First-principles data

Formula, Symmetry, System, Theory, Remark, Result, observed
trigonal TiSiO₄ (titanium orthosilicate), "P-3m1, no. 164", constrained to the HfSiO₄ lattice, PBE0, -, theoretical smallest direct gap 4.726 eV, -
tetragonal BeLiP, "P4/nmm, no. 129", +1% biaxial strain parallel to (001), DFT-r2SCAN, -, "energy relative to the unstrained cell 1.237 meV/atom; mean in-plane stress, positive in tension 1.896 GPa", -
SnSi3Ge4, P3m1, -, rSCAN, doubtful: it includes the strain energy of another functional's geometry, formation energy 0.09 eV per atom, -
h-boron nitride, -, "+3% (0001) biaxial strain, out-of-plane dimension fixed", HSE06@PBE, -, theoretical band gap 4.52 eV, "unstrained BN (hexagonal, P63/mmc): band gap 6.4 eV (approximate)"